r²SCAN run on substitutional Ge on the Zr site in amorphous Zr41Si11N48, mean across local environments, one per site (remark: a learned potential made the glass) finished: Bader charge of Ge = 1.55 e, Bader volume of Ge = 11.3 Å³, magnetic moment of Ge = 0 μB, distance from Ge to its nearest atom = 1.89 Å